Calculated properties

Formula  Space group  Case  Theory  Remark  Result
tetragonal PbTiO3  -  Au_i  HSE06 hybrid DFT  a lower state may be missing; spin-orbit coupling matters here, and is left out; less sure for a partly filled d or f shell; the host's gap is unsure; this method missed its lab check  (3+/+) thermodynamic transition level above the valence band edge 1.39 eV; (3+/+) thermodynamic transition level below the conduction band edge 1.72 eV
GaN(0001):Cl (3 Cl per 4 top Ga)  -  reaction GaI* + Cl* + HI(g) → GaI2* + HCl(g) at a top Ga atom (originally bonded to 3 N and 2 Cl), cell area 1.05 nm²  HSE06-D3(BJ)//r²SCAN+rVV10  not checked against measurements; a state may be metastable; the polar slab has an unscreened field  energy of reaction for ligand uptake 3.22 eV
adsorbate-free Al(111)  -  reaction Cl* + SiH3* → SiH3Cl (ligand's removal by a reducing agent's fragment; following SiH3Cl → SiH3* + Cl*; the grafted Si is bonded to one Al of the surface), surface supercell of 1.10 nm²  RPBE//r²SCAN+rVV10  not checked against measurements  reaction barrier 1.15 eV
sublimation In2(dmae)2(Me)4(s) → In2(dmae)2(Me)4(g)  -  molecular crystal, space group Pna21  rev-vdW-DF2  this method missed its lab check on differences between like compounds; probably too high, as the crystal has no thermal expansion or disorder  entropy of sublimation at 298 K and 1 bar 249 J/(mol K)
gaseous Si(NH2)3  -  name: triamidosilicon  G0W0@ωB97X-D3(BJ)//ωB97X-D3(BJ)  not checked against measurements  ionization energy of occupied level 1, counted from the highest, degenerate levels grouped 7.0 eV; ionization energy of occupied level 2, counted from the highest, degenerate levels grouped 10.0 eV; ionization energy of occupied level 3, counted from the highest, degenerate levels grouped 10.3 eV; ionization energy of occupied level 4, counted from the highest, degenerate levels grouped 10.4 eV; ionization energy of occupied level 5, counted from the highest, degenerate levels grouped 11.1 eV; ionization energy of occupied level 6, counted from the highest, degenerate levels grouped 14.0 eV
HfO2  No. 29  Lu_Hf, charge +1, spin 1, about C1 symmetry, nucleus: Hf with 7 O at 2.05 to 2.21 Å, 2.16 Å from the atom with the most spin  DD-PBE0 on HSE06 geometries  a lower, rearranged state exists; the electron may be partly the host's own  site spin magnetisation (Voronoi-cell integration) -0.018 electrons
V_O defect in the interface region of Al2SiO5 on GaN(0001)  -  2.4 Å into the amorphous Al2SiO5 from interface 1, the Ga face, (0001), of GaN against Al2SiO5, total charge 0, reaction: Si-Si + H2 → Si-H + H-Si  HISS  one path at one site in one model; not checked against measurements  back-reaction barrier, Eb,rev 3.05 eV
surface reaction CH3N(CH2)NH_ads → CH3N(CH)NH_ads + H_ads on single-crystal Pt(111)  -  -  rev-vdW-DF2  this method missed its lab check  intrinsic activation energy of the surface step, from the adsorbed reactant 0.63 eV
oxidative attack of aqueous H2O2, accompanied by the F⁻ ion, on the Ge–Si bond of the SiGe model cluster GeH(OH)2-SiH3  -  stepwise oxidation by 1 molar preassociated etchant with 3 added explicit waters  ωB97M-V/C-PCM//B3LYP-D4  this method missed its lab check; no saddle was found, so a constrained structure stands in for it  ΔG‡(TS2) with respect to the separated reactants for Ge–Si bond scission at 25 °C 14.7 kJ/mol; G_rel of TS3 (Si–O formation + H transfer, 25 °C, zero at isolated reactants) 15.1 kJ/mol; Gibbs free energy of TS4 (Si–F cleavage and H transfer) relative to the separated reactants at 25 °C 21.7 kJ/mol
amorphous GaZnO_x (Ga/Zn = 1/5)  -  O atom (of a hydroxyl; neighbours Zn at 1.94 Å (which has 4 O), Zn at 2.05 Å (4 O), Zn at 2.07 Å (4 O); H at 1.003 Å; 1.0 Å from the defect) at interstitial H (charge +1; as a hydroxyl; nearest metals Zn at 2.4 Å, Zn at 2.4 Å, Zn at 2.6 Å, Zn at 2.8 Å and Zn at 2.8 Å), spectral broadening 1 eV, measured ZnO peak used as the energy calibration standard  r²SCAN with a full core hole  not checked against measurements; a learned potential made the glass; includes a lasting rearrangement of the glass  peak photoabsorption cross section in the single-peaked O K-edge spectrum 1.66 Mb
La-doped Pbcn HfO2 (12.5 cat.% La) with compensating O vacancies on 3.12% of O sites  -  epitaxially strained to the (001) plane of the polar phase at -2% biaxial strain, in its own lowest-energy orientation, single Hf28La4O62 SQS  HSE06 on r²SCAN+rVV10 geometries  not checked against measurements; the polar phase is strongly distorted  offset of the highest occupied level from that of the polar Pca2_1 film, aligned at the anions -0.35 eV; conduction band edge relative to that of the polar Pca21 film, with levels aligned at the anions -0.81 eV
N2H4 on Ru(10-15) with 1.2 chd nm⁻² preadsorbed  -  1.69 nm² cell, chd: 1,3-cyclohexadiene  rev-vdW-DF2  this method missed its lab check on clean surfaces  surface binding energy of the adsorbate, Eb (negative if bound) -1.62 eV
gaseous W(N(CH3)2)Br4  -  -  ωB97M-V//ωB97X-D3(BJ)  -  2S + 1 of the lowest-energy spin state 2
amorphous InGaO_x (In/Ga = 1/5)  -  O atom (bonded to 3 Ga at 1.83 to 1.87 Å), pristine structure from quench run 4  r²SCAN with semicore states  such values missed their lab check; a learned potential made the glass  C_Q (e²qQ/h) of ¹⁷O 5.58 MHz
polar Pca2_1 Hf0.5Zr0.5O2(001) slab between the Ti faces of two TiN(111) electrodes shorted together  -  8 cation planes thick, ordered alloy, rock-salt TiN strained to fit the film, single domain, polarization counted from cubic fluorite, with Ga in place of all the outermost cations and 1/2 O removed for each outermost cation at its top interface, polarized away from the top interface  RPBE on r²SCAN+rVV10 geometries  not checked against measurements; an interface reacted; the film became distorted at an interface; the reference film became distorted at an interface  top-interface CBO shift from the stoichiometric-interface value 1.15 eV
the transition state of the gas-phase protolysis NiH(tmeda)Cl + H2 → NiH2(tmeda) + HCl  -  singlet path; tmeda: tetramethylethylenediamine  ωB97X-D3(BJ)  -  breaking Ni–Cl bond length 2.91 Å; order of the breaking nickel-chlorine bond from Mayer analysis 0.15; H···H distance (breaking bond) 1.10 Å; H-H Mayer bond order (breaking bond) 0.31; Ni-H distance (forming bond) 1.51 Å; forming-bond Ni-H Mayer BO 0.66
pseudomorphic Si0.5Ge0.5/Si(001)  -  Ge atom (bonded to 1 Si at 2.41 Å and 2 Ge at 2.46 to 2.52 Å; 2.1 Å from the defect's centre; 6.2 Å into the Si0.5Ge0.5 from the interface) at a Si vacancy (charge -1; spin moment 1 μB; 4.9 Å into the Si0.5Ge0.5 from the interface) in a stack  r²SCAN ΔSCF on HSE06 geometries  atoms' shifts narrowly missed their lab check; one small model of the interface; the mean of any spin-split line  XPS binding-energy shift of Ge 2p from the same atom's defect-free value -0.75 eV
isolated slab with 6 metal-atom layers built from bulk ferroelectric Pca21 Hf0.5Zr0.5O2 in the (100) orientation  -  unpassivated surfaces, lateral cell optimized, polar direction c, Hf and Zr ordered in alternate layers, areas and face polarities refer to the film as cut  r²SCAN on r²SCAN+rVV10 geometries  not checked against measurements; the film left that phase as it relaxed, and what it became depends on the search  surface excess energy per unit area relative to the parent crystal, averaged over both sides 1.059 J/m2
wurtzite AlN  No. 186  V_N–Ga_Al complex, charge +2, spin 1/2, about Cs symmetry, nucleus: Al with 4 N at 1.87 to 1.91 Å, 3.02 Å from the atom with the most spin, mean of 2 alike  r²SCAN on HSE06 geometries  -  site spin magnetisation (Voronoi-cell integration) 0.004 electrons
pristine (1-102) face of the α polymorph of Al2O3  -  ordered monolayer of the carboxylic acid C9H18O2 (R-COOH → RCOO* + H*, R = octyl, H* on a surface anion), 2.74 molecules/nm², 2 per cell  rev-vdW-DF2  -  N_gauche in the tails 0 per cell; mean number of surface anchoring bonds 2 per molecule; bond length ⟨r(O_mol–Al_surf)⟩ 1.90 Å
Nb  No. 229  Nb-site Si impurity at the mixed dislocation (b = 1/2⟨111⟩, character angle 71°), 1/2⟨111⟩(110) slip system, dislocation line along ⟨111⟩, one defect every 8.5 Å along the dislocation  RPBE on PBEsol geometries  the same calculation in r2SCAN missed its lab check in other metals  Eb to the dislocation, positive if attractive 0.79 eV
diffusion of the interstitial O along the (101)[010] symmetric tilt grain boundary in θ-CuAl2  -  -  r2SCAN meta-GGA  not checked against measurements; a lower structure of the clean boundary exists  ΔE_seg (reference: same defect in bulk CuAl2, negative = segregation favored) -0.54 eV
HfF4(-111)  -  reaction Hf(acac)3* + F* + Sn(acac)2(g) → Hf(acac)4* + SnF(acac)(g) at a top Hf atom (originally bonded to 6 F), 1.78 nm² cell  HSE06-D3(BJ)//r²SCAN+rVV10  not checked against measurements; a state may be metastable; crowded by its periodic images  energy of reaction for ligand uptake 0.30 eV
SiI(ads) on Mo3Si(110) with Si termination and a precoverage of 17.7 Si/nm²  -  A = 1.35 nm²  RPBE//rev-vdW-DF2  the same calculation in rev-vdW-DF2 missed its lab check on clean surfaces; the surface itself rearranges; the search may have missed a lower arrangement of the layer  formation energy (gas-phase references: SiH4, HI, H2) -1.14 eV; adsorption energy relative to that on the clean surface (positive = destabilized) 0.03 eV
surface reaction AlH(CH3)2(ads) → Al(CH3)2(ads) + H(ads) on Al/Ir-terminated IrAl(110) with 15.6 Ir adatoms per nm²  -  A = 1.02 nm²  harmonic transition-state theory on optB88-vdW//rev-vdW-DF2  the same calculation in rev-vdW-DF2 missed its lab check on clean surfaces' barriers  log10 of the reactive uptake coefficient per gas-surface collision at T = 300 °C 0.0
WOF4 + SiH2Cl2 → WH(O)F3 + SiHCl2F ligand-exchange transition state in the gas phase  -  on the S = 0 spin surface  ωB97X-V  -  Si-F distance (forming bond) 1.94 Å; forming-bond Si-F Mayer BO 0.49
Si(100)-(2×1), with one H on each dimer atom, then modified (H replaced by I: 5.1 per nm²)  -  recoil ejection of SiI from the surface, kick along the outward normal to the group SiI as a whole, which has 3 Si-Si bonds to the surface and whose Si lies 2.35 Å below the highest atom, 1.18 nm² cell at 0 K  HSE06 on r²SCAN geometries  the same calculation in r2SCAN missed its lab check on differences between elements' cohesive energies  E_removal (neutral SiI to infinite separation, unrelaxed) 6.14 eV
(0001) face of beta-Si3N4 carrying 6.0 NH2 sites and 6.0 NH sites per nm²  -  band of the bend of NH bonded to two Si (mixed with the antisymmetric Si-N stretch of NH bonded to two Si; the higher in wavenumber of 2 such; one mode per cell) at the reacting site before the step N-H* + N-HfCl3* → (N)2HfCl2* + HCl (earlier: HfCl4 binds at N-H and loses Cl as HCl), simulation cell of 1.5 nm²  r²SCAN+rVV10  such values missed their lab check in r2SCAN+rVV10  vibrational frequency in the harmonic approximation 1171 cm-1; ω_harm (D in place of H) 1011 cm-1
SiH2(NEt2)2 adsorbed on bare Cu2O(111)  -  coverage 0.81 per nm², reacted: split into SiC8H21N2 (on Cu and O) and H (on Cu), 1 Si-H bond opened  ωB97M-V//r²SCAN+rVV10  not checked against measurements; other products may be lower  ΔE_ads, reactive, from the gas phase (exothermic < 0) -3.56 eV
NH2O⁻ attack on SiH2(GeH3)–H (molecular model of SiGe) in water with rupture of the Si–H bond  -  associative pathway, 3 additional explicit waters, etchant concentration 1 mol/L  LC-ωPBE-D3(BJ)/SMD//B3LYP-D4  this method missed its lab check; the vibrations don't confirm a saddle  free energy of the Si–O bond-forming transition state TS1 relative to the isolated reactants at 25 °C 33.1 kJ/mol
4H-SiC  No. 186  Al_C, C_k site, net magnetic moment 2 μB when the charge is +3 and 1 μB when it is +2  HSE06 + one-dimensional multiphonon theory  the spin is unsure; the same atoms are lower as another defect; the repulsion is overstated; such values missed their lab check badly, and real capture can be far faster  direct multiphonon hole capture cross-section at 300 K, charge state +2 1.4e-19 cm²; direct multiphonon hole capture cross-section at 150 K, charge state +2 4.9e-21 cm²; direct multiphonon hole capture cross-section at 450 K, charge state +2 6.8e-19 cm²; direct multiphonon hole capture coefficient at 300 K for the defect in charge state +2 1.3e-12 cm³/s; apparent activation energy Eσ for hole capture at charge +2, from the cross-section near 300 K 0.11 eV
interstitial hydrogen near the interfaces of SiO2 with the two polar faces of 4H-SiC (model 3)  -  interface 1, 4H-SiC(0001) (Si face) against a-SiO2, site 3.1 Å into the SiO2, nearest neighbours 1 O for charge +1 and 1 Si for charge -1  TASK  one site in one model; its rebonding leaves an atom further out short of a bond; the defect moves or rebonds away from this site; its depth differs with its charge; the same calculation in HSE06 missed its lab check  effective U for charge state 0 0.35 eV